Calculated properties

Q: What does ωB97M-V//r2SCAN+rVV10 give for the reaction Cu(CNCH3)2* + Cl* → Cu vacancy + CuCl(CNCH3)2(g) at a top Cu atom (originally bonded to 3 Cl) on CuCl(110) (1.60 nm² cell) (remark: not checked against measurements; the whole slab distorted, so it may not be the real surface)?
A: The desorption energy of the etch product is 2.11 eV.

Task: estimate the r2SCAN ΔSCF on r2SCAN+rVV10 geometries result for an O atom (in CHO2; bonded to C; accepting an H bond from O) of the adsorbed product of the step OH* + HCOOH → O2CH* + H2O on hydroxylated rutile SnO<sub>2</sub>(110) (OH_t 4.7 nm⁻², OH_br 4.7 nm⁻²) (0.78 nm⁻² coverage) (remark: not checked against measurements; the product may have lower forms).
Answer: core-level O 1s binding-energy shift (relative to O bonded to C in gaseous HCOOH) -1.58 eV, initial-state part of the O 1s shift (relative to O bonded to C in gaseous HCOOH) 0.22 eV and final-state (screening) part of the O 1s shift (relative to O bonded to C in gaseous HCOOH) -1.80 eV

Task: estimate the rev-vdW-DF2//r2SCAN+rVV10 result for the reaction H(g) → H(surface) on H-covered Ag(111) at a coverage of 10.4 H atoms/nm², starting from the clean surface (surface unit cell of 0.86 nm²) (remark: r2SCAN+rVV10 missed its lab check).
Answer: mean reaction energy (from zero up to this coverage) -2.24 eV

Q: What does DFT (r2SCAN) give for a Si dangling bond (backed by two Si and one Ge, a centre of the Pb family) near the interface of SiO<sub>2</sub> on Si<sub>0.5</sub>Ge<sub>0.5</sub>(001) pseudomorphic to Si (0.9 Å into the Si0.5Ge0.5 from interface 1, total charge 0, reaction: Si-H + H′2 → Si-H′ + HH′) (remark: one path at one site in one model; the same calculation in HSE06 missed its lab check)?
A: The energy of the initial state relative to the neutral passivated site alone and H2 in the gas is 0.07 eV and the energy of the transition state relative to the neutral passivated site alone and H2 in the gas is 2.55 eV.

Q: What does PBEsol on r2SCAN geometries give for an extra Rh atom in amorphous LaAlO3 (charge 0, mean over cells' lowest sites) (remark: not checked against measurements; a learned potential made the glass)?
A: The solution energy (against bulk Rh) is 2.82 eV and the solution energy (against a free Rh atom) is -3.86 eV.

Task: estimate the PBE0-D3(BJ)//ωB97X-D3(BJ) result for the gas-phase reaction of IrH(PF<sub>3</sub>)<sub>3</sub> with NH<sub>3</sub> giving the oxidative-addition product IrH<sub>2</sub>(NH<sub>2</sub>)(PF<sub>3</sub>)<sub>3</sub> (remark: the same calculation in ωB97M-V missed its lab check on activation energies; a lower saddle may exist; strong spin-orbit coupling is left out).
Answer: activation enthalpy at 298 K (from separated reactants, triplet path) 287.6 kJ/mol

Q: What does r2SCAN-D4 on a saddle from the learned potential OrbMol-v2 give for the gas-phase ligand-exchange reaction TaH<sub>2</sub>(CH<sub>3</sub>O)<sub>3</sub> + SiH<sub>4</sub> → TaH<sub>3</sub>(CH<sub>3</sub>O)<sub>2</sub> + SiH<sub>3</sub>OCH<sub>3</sub> (remark: not checked against measurements; DFT didn't confirm this saddle)?
A: The transition-state electronic energy relative to the separated reactants (singlet path) is 12.6 kJ/mol.

Task: estimate the HSE06-D3(BJ)//r2SCAN+rVV10 result for the reaction CH3(g) + H* → CH4(g) (abstraction by a radical) at a surface Ge atom next to Si on Si(001)-2×1 with H termination (2.36 nm² surface cell) (remark: not checked against measurements).
Answer: adsorption energy before reaction (negative if bound) -0.16 eV, reaction energy (from the separated reactants to the separated products) -1.57 eV, reaction energy (from the separated reactants to the adsorbed products, before desorption) -1.73 eV and desorption energy of the gaseous product 0.17 eV

Q: What does r2SCAN+rVV10 give for an individual Ti adatom on Cu(110) at +3% (tensile) in-plane biaxial strain (remark: not checked against measurements; the adatom is metastable, as it's lower once it enters or rearranges the surface)?
A: The hopping diffusion barrier in the easiest direction is 0.189 eV and the hopping diffusion barrier in the second easiest direction is 1.424 eV.

Q: What does HSE06 (relaxed in HSE06) give for H_i in a-In-Zn-O (In:Zn = 2:1) (168-atom supercell, sample 4) (remark: a learned potential made the glass; the activation energy is too high, to judge by measurements)?
A: The long-range migration barrier from the deepest site (charge +1) is 1.21 eV.

Task: estimate the ωB97X-D3(BJ) result for the transition state of the gas-phase protolysis Ga(CH3)(OH)2 + H2O → Ga(OH)3 + CH4 (singlet path).
Answer: Ga-C distance (breaking bond) 2.17 Å, Ga-C Mayer bond order (breaking bond) 0.59, H-O distance (breaking bond) 1.26 Å, H-O Mayer bond order (breaking bond) 0.41, Ga-O distance (forming bond) 1.95 Å and Ga-O Mayer bond order (forming bond) 0.64

Task: estimate the hybrid DFT (HSE06) result for the Al–W complex (AlHf–WHf) in baddeleyite-type hafnium oxide (q = 0, S = 1/2, approximately C1 symmetry).
Answer: net spin on all the Al atoms 0.00 electrons, net spin on all the Hf atoms 0.03 electrons, net spin on all the O atoms 0.21 electrons and net spin on all the W atoms 0.75 electrons

Task: estimate the hybrid DFT (HSE06) result for the La–La complex (LaZr–LaZr) in zircon (ZrSiO<sub>4</sub>) (charge -1, spin 1/2, about Cs symmetry, nucleus: La with 8 O at 2.29 to 2.53 Å, part of the defect, 2.41 Å from the atom with the most spin).
Answer: net spin on the atom (in its Voronoi cell) 0.012 electrons, net s spin on the atom (in its PAW sphere) 0.002 electrons, net p spin on the atom (in its PAW sphere) 0.020 electrons, net d spin on the atom (in its PAW sphere) -0.009 electrons and net f spin on the atom (in its PAW sphere) 0.001 electrons

Q: What does r2SCAN on HSE06 geometries give for Co on Si's site in Si2N2O [Cmc21] (charge +1, spin 3, about C1 symmetry, nucleus: Co with 1 O at 1.74 Å and 3 N at 1.80 to 1.91 Å, part of the defect and with the most spin) (remark: not checked against measurements)?
A: The quadrupole coupling eQVzz/h of ⁵⁹Co is 69.1 MHz.

Q: What does LAK on r2SCAN geometries give for a Ga atom (bonded to 4 O; 3.88 Å from the defect) at an O vacancy holding two H (charge 0; as two H on metals; the missing O was bonded to 3 In and 1 Ga; nearest metals Ga at 1.9 Å, In at 2.3 Å, In at 2.4 Å, In at 2.8 Å and Zn at 3.3 Å) in amorphous InGaZnO4 of low density (5.53 g/cm³) (remark: such values missed their lab check; a learned potential made the glass; includes a lasting rearrangement of the glass)?
A: The quadrupole coupling C_Q of ⁷¹Ga is 21.1 MHz.

Q: What does hybrid DFT (HSE06) give for the Fe–In complex (FeGa–InGa) in β-gallium oxide (charge +1, spin 2, on the Ga site with 6 O at a mean 2.00 Å and the Ga site with 6 O at a mean 2.00 Å, about C1 symmetry, nucleus: Ga with 6 O at 1.91 to 2.13 Å, 3.03 Å from the atom with the most spin) (remark: the ground state is unsure; the isotropic part lacks core polarization)?
A: The principal ⁶⁹Ga hyperfine value (smallest in size) is 9.61 MHz, the principal ⁶⁹Ga hyperfine value (middle in size) is 9.88 MHz and the principal ⁶⁹Ga hyperfine value (largest in size) is 12.8 MHz.